Computed values

Within r2SCAN on HSE06 geometries, Co_{i} in corundum (Al2O3) (charge 0, spin 1/2, about C1 symmetry, nucleus: O with 4 Al at 1.89 to 2.00 Å, 2.37 Å from the atom with the most spin) (remark: this charge is never the stable one) is found to have a ¹⁷O quadrupole coupling constant of 1.56 MHz and a spin density integrated over the atom's Voronoi cell of 0.025 electrons.
An O atom (bonded to 1 In and 2 Zn; 3.33 Å from the defect) at an O vacancy with one H 2.0 Å away (charge -1; as H on metal; the missing O was bonded to 1 In and 3 Zn; the metals nearest to the vacant site are In at 1.6 Å, Zn at 1.9 Å, Zn at 2.1 Å, Zn at 2.6 Å and Zn at 3.3 Å) in amorphous In-Zn mixed oxide with a molar In-to-Zn ratio of 1:1 was studied in LAK on r2SCAN geometries (remark: such values missed their lab check; a learned potential made the glass; it may ionize in a larger cell; metals trap two of the electrons, and in HSE06 such forms are almost never as stable as charge +1), where its NQCC C_Q for ¹⁷O equals 3.38 MHz.
Within rev-vdW-DF2, Mo(PF3)6 adsorbed on Si-terminated tetragonal MoSi2(112) precovered with 1.2 N(CH3)2 per nm² (1.65 nm² cell) is found to have a max. Mo-P bond length (adsorbate) of 2.38 Å and a max. F-P bond length (adsorbate) of 1.58 Å.
Within r2SCAN+rVV10 with HSE06 band edges, Bi_{Se} in Ge4Se3S in P-1 (an ordered alloy, on the 2i site with 3 Ge neighbours at a mean 2.57 Å) (remark: a further charge may be stable; this method missed its lab check) is found to have a highest thermodynamically stable charge state of 0.00 e and a lowest stable charge state of -1 e.
the splitting of surface-bound N2H4 into 2 surface-bound NH2 fragments on the (321) face of molybdenum already carrying 2.7 CH2CHCH2 per square nanometer (1.11 nm² cell) was studied in r2SCAN+rVV10//rev-vdW-DF2 (remark: not checked against measurements; the layer rearranges into a higher form than its reference, and a lower one may exist), where its reaction energy with each species adsorbed separately equals -3.52 eV.
Within hybrid DFT (HSE06), Ni on Si's site near the interface of pseudomorphic Si0.75Ge0.25 on Si(001) (1.9 Å into the Si from interface 1, at a site bonded to 4 Si) (remark: one site in one model; one charge is only metastable) is found to have a defect level (+1/0) above EV of silicon of 0.10 eV and an E_CBM(Si) − ε(+1/0) of 1.03 eV.
Within r2SCAN+rVV10, the band of the bend of CH bonded to two C and Hf (the 5th highest in wavenumber of 6 such; 2 modes per cell) at the reacting site before the step O-Hf(C5H5)(NMe2)(OH)* + H2O → O-Hf(C5H5)(OH)2* + HNMe2 (earlier: HfCp(NMe2)3 binds at O-H and loses NMe2 as HNMe2, then H2O replaces the grafted group's NMe2 with OH, releasing HNMe2) on (101)-oriented alpha-cristobalite SiO2 with 4.9 Q3 Si-OH surface sites per nm² (1.6 nm² cell) (remark: not checked against measurements) is found to have an infrared band strength per cell for out-of-plane polarisation of 0.2 km/mol.
Within DFT (r2SCAN), F at the coincidence interface of Ir(111) with N-terminated wurtzite AlN(000-1) (one solute atom per 0.77 nm², matched at 4:3 surface cells, rotated by 30°, AlN strained by 1% and 1%) (remark: this method missed its lab check; an idealized interface, with no sites tried inside the AlN; a lower, rearranged form isn't counted; a lower, rearranged form on a fracture surface isn't counted; the fracture surfaces are metastable; includes a transfer of charge that parted faces wouldn't have) is found to have a Rice-Wang strengthening energy per solute atom (positive = strengthening, negative = embrittling), solute remaining on the AlN surface of -0.83 eV and a ΔW_sep (solute on the AlN fracture surface) of -0.17 J m⁻².
Within hybrid DFT (HSE06), an O vacancy capturing one H in amorphous In-Hf-O (In:Hf = 5:1) (mean over 3 sites with 3 In around the site) (remark: a learned potential made the glass; not checked against measurements) is found to have a reaction energy per H atom for vacancy filling by H2 gas (negative if favourable), vacancy charge 0 empty and +1 filled, EF at the conduction band minimum of -0.29 eV and a reaction energy per H atom for vacancy filling by H2 gas (negative if favourable), vacancy charge +2 empty and +1 filled, EF at the conduction band minimum of -0.32 eV.
bare m-HfO2(001) with adsorbed ClF3 (coverage 0.95 per nm², reacted: split into FCl (on O) and 2 × F (on Hf), 2 Cl-F bonds opened) was studied in rev-vdW-DF2//r2SCAN+rVV10 (remark: not checked against measurements; the surface is metastable, as it has a lower form), where its E_ads for reactive adsorption from the gas phase (negative if exothermic) equals -4.91 eV.
an O vacancy with added 2 F near the interface of SiO2 on relaxed Si0.25Ge0.75(001) (0.0 Å into the amorphous SiO2 from interface 1) was studied in hybrid DFT (HSE06) (remark: one site in one model; not checked against measurements), where its passivation reaction energy relative to F2 molecules, with the Fermi level at Si0.25Ge0.75 midgap (negative if exothermic) equals -8.11 eV and its passivation reaction energy (negative if exothermic) from 2 HF, releasing H2 (Fermi level at mid-gap of Si0.25Ge0.75) equals -2.30 eV.
Va_{Sb} in zincblende GaSb in F-43m (net spin 1 μB at charge 0 and 0 μB at charge -1) was studied in DD-r2SCAN (remark: one charge is never the lowest (negative U); the same atoms are lower as another defect; one vibration describes it poorly; from an extrapolated curve; such values missed their lab check), where its Huang–Rhys factor in charge state 0, starting from the geometry of charge state -1 equals 59.
IrCl(CO)3 adsorbed on Si-terminated IrSi(011) (b < a < c) precovered with 7.6 Si nm⁻² (1.57 nm² cell) was studied in RPBE//rev-vdW-DF2 (remark: the same calculation in rev-vdW-DF2 missed its lab check on clean surfaces; an adsorbed state may be short-lived; it may split as it lands), where its adsorption energy E_ads (negative = bound) equals -1.30 eV and its change in adsorption energy relative to the clean surface (positive = weaker binding) equals 0.28 eV.
Within DD-PBE0 on HSE06 geometries, the (Ge_{C} + Va_{C}) complex in cubic diamond (C) (charge -1, spin 1/2, about C2h symmetry, nucleus: C with 4 C at 1.53 to 1.55 Å, 2.44 Å from the atom with the most spin, mean of 4 alike) is found to have an isotropic ¹³C hyperfine coupling constant of 6.81 MHz, a ¹³C anisotropic hyperfine parameter b (A∥ = a + 2b) of 1.81 MHz and a spin density integrated over the atom's Voronoi cell of 0.012 electrons.
Within r2SCAN+rVV10, the etch step Br2(g) → 2 Br (each on 1 Cu), with the surface's Cu-Cu formed, and Cu-Cu and Cu-Cu parted (Br2 breaking its Br-Br bond) on bare Cu2O(111) (1.24 nm² cell) (remark: not checked against measurements; the surface is metastable, as it has a lower form) is found to have a reaction energy from separated reactants to product of -3.97 eV.
Within HSE06 ΔSCF on r2SCAN geometries, C on O's site next to Cl on O's site in monoclinic ZrO2 in P21/c (charge +3, on the O site with 3 Zr at 2.05 to 2.16 Å, atom: Cl with 6 Zr at 2.45 to 3.30 Å and 8 O at 2.74 to 3.09 Å, part of the defect) (remark: such values missed their lab check, which had only other elements) is found to have a Cl 2p binding energy minus that of chlorine substituting for oxygen in charge state +1 of 0.41 eV.
Within HSE06 on r2SCAN geometries, cubic ZnS (F-43m) doped with Br on 6.25% of the S sites (1.6×10²¹ cm⁻³) (periodic array of neutral dopants, at the undoped r2SCAN lattice, no spin-orbit coupling) (remark: not checked against measurements) is found to have an electron–dopant coupling strength (RMS matrix element × cell volume, Δk = 1.17 Å⁻¹, 1.21 eV from the CB edge) of 16 eV Å³.
the gas-phase ligand exchange Pt(MeCp)(CH3)3 + GeH4 → PtH(MeCp)(CH3)2 + GeH3CH3 was studied in ωB97X-D3(BJ), where its first reactant's reacting Pt–C bond length equals 2.05 Å, its Mayer's bond order for the reacting platinum-carbon bond in the first-listed reactant equals 0.95, its Hirshfeld partial charge on the Pt atom of the first reactant equals 0.49 e, its Ge–H bond length (reacting bond, second reactant) equals 1.53 Å, its Mayer bond index for the Ge-H bond that reacts in the second reactant equals 0.96 and its Hirshfeld (stockholder) charge of germanium in the second reactant equals 0.24 e.
gaseous S(NEt2)2 (name: bis(diethylamido)sulfur) was studied in B2GP-PLYP-D3(BJ)//ωB97X-D3(BJ) (remark: not checked against measurements), where its IP_vert equals 8.04 eV and its adiabatic ionization energy equals 6.86 eV.
An O atom (bonded to 3 Ga; 2.67 Å from the defect) at interstitial H (charge +1; as a hydroxyl; nearest metals Ga at 2.3 Å, In at 2.8 Å, Ga at 3.0 Å, Zn at 3.1 Å and Ga at 3.2 Å) in amorphous In-Ga-Zn oxide (In:Ga:Zn = 1:4:1) was studied in HSE06 on r2SCAN geometries (remark: such values missed their lab check; a learned potential made the glass; includes a lasting rearrangement of the glass), where its NQCC C_Q for ¹⁷O equals 5.93 MHz.
Within HSE06 on r2SCAN+rVV10 geometries, substitutionally doped 2H-WSe2 (P63/mmc, Sb on Se, site fraction 6.25%, N_Sb = 2.0×10²¹ cm⁻³) (bulk layered crystal, periodic array of neutral dopants, at the undoped r2SCAN+rVV10 lattice, no spin-orbit coupling) (remark: this method missed its lab check) is found to have a theoretical shift in bandgap energy from the undoped to the doped crystal (host-like band edges) of -0.156 eV.
An O atom (bonded to 4 In; 3.93 Å from the defect) at interstitial H (charge -1; as a hydroxyl; nearest metals Ga at 2.6 Å, In at 2.7 Å, In at 2.7 Å, In at 2.8 Å and Ga at 3.0 Å) in amorphous In-Ga mixed oxide with a molar In-to-Ga ratio of 2:1 was studied in DFT (r2SCAN) (remark: not checked against measurements; a learned potential made the glass; it may ionize in a larger cell; metals trap two of the electrons, and in HSE06 such forms are almost never as stable as charge +1; without the cell's charged background, about 0.2 eV higher per unit of positive charge; with the core hole its sign may differ), where its ΔEB(O 1s, initial state) with respect to the pristine-film O average equals 0.36 eV and its O 1s binding energy shift in the initial-state approximation, relative to the same atom without the defect equals -0.10 eV.
interstitial O in amorphous Ga-Zn oxide (Ga:Zn = 5:1) (at a site where it rests at charge 0 as a peroxide ion, with O bonded to Ga at 1.92 Å, Ga at 2.02 Å, and O bonded to Zn at 1.99 Å, Ga at 2.05 Å, Fermi level at the conduction band minimum, against ½O2) was studied in HSE06 (relaxed in HSE06) (remark: a learned potential made the glass; not checked against measurements, and a related check on crystals missed; one site in one model), where its energy required to form the defect in charge state 0 equals 1.57 eV, its energy required to form the defect in charge state -1 equals -0.27 eV and its energy required to form the defect in charge state -2 equals -2.28 eV.
Within TASK on r2SCAN+rVV10 geometries, a shorted metal-ferroelectric-metal structure of Pca2_1 Hf0.5Zr0.5O2(001) with W(110) as top and bottom electrodes (8 cation planes thick, ordered alloy, bcc W strained to fit the film, abrupt single-domain model, polarization counted from cubic fluorite, with Ru in place of the metal of the electrode's first plane at its top interface) (remark: not checked against measurements; an electrode reconstructed; such voltages were far off in lab checks, mostly with the wrong sign) is found to have a built-in voltage Vbi (top minus bottom electron barrier, D = 0) of 0.36 V.
Within DD-r2SCAN, C on Si's site next to Cl on C's site in 4H-SiC in P63mc (on the hexagonal site of C and the quasi-cubic site of Si, net spin 0 μB at charge +3 and 1 μB at charge +2, in a metastable form at charge +2) is found to have a configuration-coordinate difference ΔQ between the q = +3 and q = +2 equilibrium geometries of 0.68 amu^½ Å and a maximum atomic displacement between charge states +3 and +2 of 0.07 Å.
Within DD-RSH-CAM, Au_{Hf} in HfSiO4 in I41/amd (remark: a further charge may be stable) is found to have a lowest stable charge state of -3 e.
The (Si_{Hf} + W_{Hf}) complex in HfZrO4 in Pc (polar orthorhombic phase, Hf and Zr in alternate (001) planes, charge -1, spin 3/2, about C1 symmetry, nucleus: O with 1 Zr at 2.09 Å, 1 W at 2.13 Å and 1 Hf at 2.14 Å, 2.13 Å from the atom with the most spin) was studied in r2SCAN on HSE06 geometries, where its spin density integrated over the atom's Voronoi cell equals 0.100 electrons.
Within HSE06 ΔSCF on r2SCAN+rVV10 geometries, a Cl atom (bonded to Si of the surface; one of 2 alike) of reacted Si2Cl6 (split into Cl4Si2 (on N and Si) and 2 × Cl (on Si)) on bare (0001) β-Si3N4 (coverage 0.67 per nm²) (remark: not checked against measurements; the surface is metastable, as it has a lower form; other products may be lower) is found to have a chemical shift ΔEb of the chlorine 2p3/2 binding energy relative to chlorine bonded to silicon in Si2Cl6 vapour of -1.67 eV.
Within LAK on r2SCAN geometries, hexagonal SiC (4H, P6₃mc) containing 3.8×10²⁰ Al atoms/cm³ in place of 0.781% of the C atoms (periodic array of neutral dopants, site beside 4 Si (quasi-cubic), at the undoped r2SCAN lattice, site symmetry 3m, no spin-orbit coupling) (remark: not checked against measurements; another form is close in energy, and other methods may prefer it) is found to have a total magnetic moment per dopant of 1 μ_B, a local magnetic moment of Al of 0.14 μ_B and a local magnetic moment on the neighbors of Al of 0.20 μ_B.
an isolated Hf adatom at the B-type step (triangular microfacet) on Ti(0001) was studied in DFT (PBEsol) (remark: the same calculation in r2SCAN+rVV10 missed its lab check on barriers; the adatom is metastable, as it's lower once it enters or rearranges the surface), where its upper-terrace surface diffusion activation energy, hop mechanism equals 0.010 eV, its step-edge diffusion barrier (hopping along the step's foot) equals 0.349 eV, its interlayer hopping barrier Ea, upper step edge → lower terrace equals 1.532 eV, its Schwoebel barrier for hopping over the step edge (descent saddle less terrace saddle) equals 1.507 eV, its step-descent barrier by exchange, from the upper step edge equals 0.296 eV and its ΔEES for the exchange mechanism, ETS(descent) − ETS(terrace) equals 0.271 eV.
Within DFT (r2SCAN), an O atom (bonded to 1 In and 2 Ga; 1.59 Å from the defect) at interstitial H (charge -1; as a hydroxyl; nearest metals Ga at 2.5 Å, Ga at 2.5 Å, Ga at 2.5 Å, Ga at 2.6 Å and In at 2.8 Å) in amorphous In-Ga mixed oxide with a molar In-to-Ga ratio of 1:2 (remark: not checked against measurements; a learned potential made the glass; metals trap two of the electrons, and in HSE06 such forms are almost never as stable as charge +1; includes a lasting rearrangement of the glass; without the cell's charged background, about 0.2 eV higher per unit of positive charge; with the core hole its sign may differ) is found to have a ΔEB(O 1s, initial state) with respect to the pristine-film O average of 0.50 eV and an O 1s binding energy shift in the initial-state approximation, relative to the same atom without the defect of 0.28 eV.
gaseous W(OOH)Br4 was studied in ωB97X-D3(BJ), where its electric dipole magnitude equals 1.59 D.